Computed values

We ran r2SCAN+U on Bi2NiGeO6 (space group R3, no. 146) and found that its mean Bader charge (Bi) is 1.96 e, its mean Bader charge (Ni) is 1.35 e, its mean Bader charge (Ge) is 2.50 e and its mean Bader charge (O) is -1.30 e.
When Fe2CoPdN (space group P4/mmm) is calculated with r2SCAN meta-GGA, the mean Bader charge (Fe) is 0.85 e, the mean Bader charge (Co) is 0.52 e, the mean Bader charge (Pd) is -0.72 e and the mean Bader charge (N) is -1.50 e.
When Pd7SnSi2 (space group I4/mmm, no. 139) is calculated with r2SCAN meta-GGA, the mean Bader charge (Pd) is -0.38 e, the mean Bader charge (Sn) is 0.79 e and the mean Bader charge (Si) is 0.95 e.
We ran r2SCAN meta-GGA on ordered Zr0.75Ti0.25O2 (space group I-42m, no. 121) and found that its mean Bader charge (Zr) is 2.71 e, its mean Bader charge (Ti) is 2.31 e and its mean Bader charge (O) is -1.30 e.
When C7H17NaO10 (space group P21, no. 4) is calculated with r2SCAN+rVV10, the mean Bader charge (Na) is 0.90 e, the mean Bader charge (H) is 0.39 e, the mean Bader charge (C) is 0.69 e and the mean Bader charge (O) is -1.23 e.
When NaCeP4O12 (space group P21/c) is calculated with r2SCAN+U, the mean Bader charge (Na) is 0.91 e, the mean Bader charge (Ce) is 2.37 e, the mean Bader charge (P) is 3.88 e and the mean Bader charge (O) is -1.57 e.
When CaIr6Al12 (space group R-3m) is calculated with r2SCAN meta-GGA, the mean Bader charge (Ca) is 1.44 e, the mean Bader charge (Ir) is -3.94 e and the mean Bader charge (Al) is 1.85 e.
When K3PO4 (TKP) (space group Pnma, no. 62) is calculated with r2SCAN meta-GGA, the mean Bader charge (K) is 0.86 e, the mean Bader charge (P) is 3.83 e and the mean Bader charge (O) is -1.60 e.
When ordered Rb0.5K0.5VO3 (space group C2/c, no. 15) is calculated with r2SCAN meta-GGA, the mean Bader charge (Rb) is 0.89 e, the mean Bader charge (K) is 0.90 e, the mean Bader charge (V) is 2.24 e and the mean Bader charge (O) is -1.04 e.
We ran r2SCAN meta-GGA on Na4AgCl5 (space group Immm) and found that its mean Bader charge (Na) is 0.88 e, its mean Bader charge (Ag) is 0.61 e and its mean Bader charge (Cl) is -0.83 e.
When SrAlSiH (space group P3m1, no. 156) is calculated with r2SCAN meta-GGA, the mean Bader charge (Sr) is 1.42 e, the mean Bader charge (Al) is 1.85 e, the mean Bader charge (Si) is -2.43 e and the mean Bader charge (H) is -0.85 e.
When BaMoCl6 (space group R-3, no. 148) is calculated with r2SCAN+U+rVV10, the mean Bader charge (Ba) is 1.67 e, the mean Bader charge (Mo) is 2.02 e and the mean Bader charge (Cl) is -0.61 e.
When Cs3K2AuSb2 (space group R-3m, no. 166) is calculated with r2SCAN+rVV10, the mean Bader charge (Cs) is 0.68 e, the mean Bader charge (K) is 0.73 e, the mean Bader charge (Au) is -0.80 e and the mean Bader charge (Sb) is -1.35 e.
When Ho3CuGeS7 (space group P63) is calculated with r2SCAN meta-GGA, the mean Bader charge (Ho) is 1.98 e, the mean Bader charge (Cu) is 0.38 e, the mean Bader charge (Ge) is 1.44 e and the mean Bader charge (S) is -1.11 e.
When ordered K2.5Na0.5P (space group P63/mmc, no. 194) is calculated with r2SCAN+rVV10, the mean Bader charge (K) is 0.70 e, the mean Bader charge (Na) is 0.69 e and the mean Bader charge (P) is -2.11 e.
We ran r2SCAN meta-GGA on CaAgScF6 (space group P42nm, no. 102) and found that its mean Bader charge (Ag) is 0.80 e, its mean Bader charge (Ca) is 1.70 e, its mean Bader charge (Sc) is 2.25 e and its mean Bader charge (F) is -0.79 e.
We ran r2SCAN+U on AgNi2TeO6 (space group P1) and found that its mean Bader charge (Ag) is 1.04 e, its mean Bader charge (Ni) is 1.36 e, its mean Bader charge (Te) is 3.34 e and its mean Bader charge (O) is -1.18 e.
We ran r2SCAN meta-GGA on Ti4Mn3Al (space group P4/mmm, no. 123) and found that its mean Bader charge (Ti) is 1.09 e, its mean Bader charge (Mn) is -1.19 e and its mean Bader charge (Al) is -0.78 e.
When Ba2Sn3 (space group Cmce, no. 64) is calculated with r2SCAN meta-GGA, the mean Bader charge (Ba) is 1.18 e and the mean Bader charge (Sn) is -0.79 e.
When SrAu2Sb2 (space group P4/nmm, no. 129) is calculated with r2SCAN+rVV10, the mean Bader charge (Sr) is 1.48 e, the mean Bader charge (Au) is -0.79 e and the mean Bader charge (Sb) is 0.05 e.
We ran r2SCAN+rVV10 on CsRb2Ag2Cl7 (space group I4/mmm, no. 139) and found that its mean Bader charge (Cs) is 0.87 e, its mean Bader charge (Rb) is 0.88 e, its mean Bader charge (Ag) is 0.83 e and its mean Bader charge (Cl) is -0.61 e.
We ran r2SCAN meta-GGA on La2RuPN (space group P4/nmm, no. 129) and found that its mean Bader charge (La) is 1.46 e, its mean Bader charge (Ru) is -0.24 e, its mean Bader charge (P) is -0.86 e and its mean Bader charge (N) is -1.83 e.
We ran r2SCAN meta-GGA on Y2Ni2In3 (space group C2/m, no. 12) and found that its mean Bader charge (Y) is 1.58 e, its mean Bader charge (Ni) is -1.01 e and its mean Bader charge (In) is -0.38 e.
We ran r2SCAN meta-GGA on Y3CuN (space group Cmcm, no. 63) and found that its mean Bader charge (Y) is 1.40 e, its mean Bader charge (Cu) is -2.15 e and its mean Bader charge (N) is -2.05 e.